First-principles data

We ran r2SCAN+rVV10//rev-vdW-DF2 on the step in which adsorbed CH$_2$C(O)CHC(CH$_2$)O and adsorbed O react to give adsorbed CH$_2$C(O)CHC(CH)O and adsorbed OH on Mo(321) (remark: not checked against measurements) and found that its Δ$_r$E for separately adsorbed species is 0.00 eV.